First-principles data

Formula  Symmetry  Method  Result  measured
Sc2IrO6  P42/mnm  Boltzmann equation in r²SCAN  fraction of the phonon thermal conductivity carried by interband tunneling at room temperature (r2SCAN BTE) 3.00 %; mean ratio of phonon line width to phonon frequency at room temperature (DFT-BTE, r2SCAN) 1.60 %  -
trigonal In₂Ga₄O₉  P3̄c1, #165  Boltzmann equation in r²SCAN  fraction of the phonon thermal conductivity carried by interband tunneling at room temperature (r2SCAN BTE) 10.04 %; κ_L anisotropy (max/min) at room temperature from the r²SCAN phonon BTE 1.37; mean ratio of phonon line width to phonon frequency at room temperature (DFT-BTE, r2SCAN) 2.33 %; direction-averaged lattice contribution to the thermal conductivity at room temperature from Boltzmann transport theory at the r2SCAN level 7.13 W/mK  -
wolframite-type scandium orthotantalate  -  Boltzmann equation in r²SCAN  fraction of the phonon thermal conductivity carried by interband tunneling at room temperature (r2SCAN BTE) 4.09 %; κ_L anisotropy (max/min) at room temperature from the r²SCAN phonon BTE 1.76; r2SCAN BTE phonon thermal conductivity κ_ph in the direction of poorest heat conduction at room temperature 6.75 W/mK; mean ratio of phonon line width to phonon frequency at room temperature (DFT-BTE, r2SCAN) 1.58 %; direction-averaged lattice contribution to the thermal conductivity at room temperature from Boltzmann transport theory at the r2SCAN level 9.44 W/mK; average lattice thermal conductivity at room temperature for a grain size of 20 nm (r2SCAN) 4.03 W/mK  -
orthorhombic Li₂B₂S₅  Cmcm, #63  Boltzmann equation in r²SCAN  fraction of the phonon thermal conductivity carried by interband tunneling at room temperature (r2SCAN BTE) 9.00 %; κ_L anisotropy (max/min) at room temperature from the r²SCAN phonon BTE 1.47; r2SCAN BTE phonon thermal conductivity κ_ph in the direction of poorest heat conduction at room temperature 1.75 W/mK; mean ratio of phonon line width to phonon frequency at room temperature (DFT-BTE, r2SCAN) 3.10 %; r²SCAN-calculated mean κ_ph at room temperature 2.28 W/mK  -
monoclinic K₄GaAl₂Si₃O₁₂Br  Cc, #9  Boltzmann equation in r²SCAN  fraction of the phonon thermal conductivity carried by interband tunneling at room temperature (r2SCAN BTE) 38.23 %; mode-averaged phonon linewidth normalized by frequency at room temperature with the r2SCAN meta-GGA 3.5 %  -
orthorhombic K₃Y(BO₃)₂  Pnnm, #58  Boltzmann equation in r²SCAN  fraction of the phonon thermal conductivity carried by interband tunneling at room temperature (r2SCAN BTE) 43.81 %; κ_L anisotropy (max/min) at room temperature from the r²SCAN phonon BTE 1.47; r2SCAN BTE phonon thermal conductivity κ_ph in the direction of poorest heat conduction at room temperature 0.81 W/mK; mean ratio of phonon line width to phonon frequency at room temperature (DFT-BTE, r2SCAN) 7.62 %; r²SCAN-calculated mean κ_ph at room temperature 1.03 W/mK  -
tetragonal ZrO₂ (zirconium oxide)  P4₂/nmc, #137  Boltzmann equation in r²SCAN  fraction of the phonon thermal conductivity carried by interband tunneling at room temperature (r2SCAN BTE) 8.57 %; κ_L anisotropy (max/min) at room temperature from the r²SCAN phonon BTE 1.38; r2SCAN BTE phonon thermal conductivity κ_ph in the direction of poorest heat conduction at room temperature 4.41 W/mK; mode-averaged phonon linewidth normalized by frequency at room temperature with the r2SCAN meta-GGA 5.1 %; r²SCAN-calculated mean κ_ph at room temperature 5.53 W/mK  thermal conductivity 3 W/(m K) (tetragonal (Y-TZP), ceramic, yttria-stabilised)
alpha-magnesium pyrovanadate  -  Boltzmann equation in r²SCAN  fraction of the phonon thermal conductivity carried by interband tunneling at room temperature (r2SCAN BTE) 8.94 %; κ_L anisotropy (max/min) at room temperature from the r²SCAN phonon BTE 1.21; r2SCAN BTE phonon thermal conductivity κ_ph in the direction of poorest heat conduction at room temperature 6.11 W/mK; mean ratio of phonon line width to phonon frequency at room temperature (DFT-BTE, r2SCAN) 1.43 %; direction-averaged lattice contribution to the thermal conductivity at room temperature from Boltzmann transport theory at the r2SCAN level 6.93 W/mK  -
Li2GeO3  Cmc21  Boltzmann equation in r²SCAN  fraction of the phonon thermal conductivity carried by interband tunneling at room temperature (r2SCAN BTE) 2.65 %; κ_L anisotropy (max/min) at room temperature from the r²SCAN phonon BTE 1.74; r2SCAN BTE phonon thermal conductivity κ_ph in the direction of poorest heat conduction at room temperature 9.86 W/mK; mean ratio of phonon line width to phonon frequency at room temperature (DFT-BTE, r2SCAN) 1.45 %; r²SCAN-calculated mean κ_ph at room temperature 13.04 W/mK  -
hexagonal NaBeSb  P6₃/mmc, #194  Boltzmann equation in r²SCAN+rVV10  fraction of the phonon thermal conductivity carried by interband tunneling at room temperature (r2SCAN BTE) 0.64 %; κ_L anisotropy (max/min) at room temperature from the r²SCAN phonon BTE 6.26; r2SCAN BTE phonon thermal conductivity κ_ph in the direction of poorest heat conduction at room temperature 1.69 W/mK; mean ratio of phonon line width to phonon frequency at room temperature (DFT-BTE, r2SCAN) 1.88 %; direction-averaged lattice contribution to the thermal conductivity at room temperature from Boltzmann transport theory at the r2SCAN level 7.63 W/mK  -
AgZn2InTe4  I-42m  Boltzmann equation in r²SCAN+rVV10  fraction of the phonon thermal conductivity carried by interband tunneling at room temperature (r2SCAN BTE) 2.39 %; κ_L anisotropy (max/min) at room temperature from the r²SCAN phonon BTE 1.14; r2SCAN BTE phonon thermal conductivity κ_ph in the direction of poorest heat conduction at room temperature 3.33 W/mK; mean ratio of phonon line width to phonon frequency at room temperature (DFT-BTE, r2SCAN) 1.81 %; direction-averaged lattice contribution to the thermal conductivity at room temperature from Boltzmann transport theory at the r2SCAN level 3.64 W/mK  -
monoclinic Cu₂CdSiTeSe₃  Cm, #8  Boltzmann equation in r²SCAN+rVV10  fraction of the phonon thermal conductivity carried by interband tunneling at room temperature (r2SCAN BTE) 3.24 %; κ_L anisotropy (max/min) at room temperature from the r²SCAN phonon BTE 1.20; r2SCAN BTE phonon thermal conductivity κ_ph in the direction of poorest heat conduction at room temperature 2.92 W/mK; mean ratio of phonon line width to phonon frequency at room temperature (DFT-BTE, r2SCAN) 3.17 %; direction-averaged lattice contribution to the thermal conductivity at room temperature from Boltzmann transport theory at the r2SCAN level 3.27 W/mK; orientationally averaged lattice contribution to the thermal conductivity for a crystallite size of 20 nm at room temperature (vdW-corrected r2SCAN) 0.931 W/mK  -
cubic Gd₃AlO  Pm3̄m, #221  Boltzmann equation in r²SCAN  fraction of the phonon thermal conductivity carried by interband tunneling at room temperature (r2SCAN BTE) 1.23 %; mean ratio of phonon line width to phonon frequency at room temperature (DFT-BTE, r2SCAN) 0.77 %  -
hexagonal InS (indium(II) sulfide)  P6₃/mmc, #194  Boltzmann equation in r²SCAN+rVV10  fraction of the phonon thermal conductivity carried by interband tunneling at room temperature (r2SCAN BTE) 0.36 %; κ_lat anisotropy (most conductive over least conductive direction) at room temperature in r2SCAN with a dispersion correction 6.9; r2SCAN BTE phonon thermal conductivity κ_ph in the direction of poorest heat conduction at room temperature 2.08 W/mK; mean fractional phonon linewidth ⟨Γ/ω⟩ at room temperature from vdW-corrected r²SCAN 0.7 %; direction-averaged lattice contribution to the thermal conductivity at room temperature from Boltzmann transport theory at the r2SCAN level 10.22 W/mK  -
CuPt-ordered GaAlAs2  R3m  Boltzmann equation in r²SCAN  fraction of the phonon thermal conductivity carried by interband tunneling at room temperature (r2SCAN BTE) 0.15 %; κ_L anisotropy (max/min) at room temperature from the r²SCAN phonon BTE 1.18; r2SCAN BTE phonon thermal conductivity κ_ph in the direction of poorest heat conduction at room temperature 39.22 W/mK; mean ratio of phonon line width to phonon frequency at room temperature (DFT-BTE, r2SCAN) 0.31 %; r²SCAN-calculated mean κ_ph at room temperature 43.9 W/mK  Al0.5Ga0.5As (alloy, F-43m): thermal conductivity 11 W/(m K) (alloy)
tetragonal Tl₂CdSnTe₄  I4̄2m, #121  Boltzmann equation in r²SCAN+rVV10  fraction of the phonon thermal conductivity carried by interband tunneling at room temperature (r2SCAN BTE) 19.27 %; κ_L anisotropy (max/min) at room temperature from the r²SCAN phonon BTE 2.33; r2SCAN BTE phonon thermal conductivity κ_ph in the direction of poorest heat conduction at room temperature 0.25 W/mK; mean ratio of phonon line width to phonon frequency at room temperature (DFT-BTE, r2SCAN) 6.76 %; direction-averaged lattice contribution to the thermal conductivity at room temperature from Boltzmann transport theory at the r2SCAN level 0.37 W/mK  -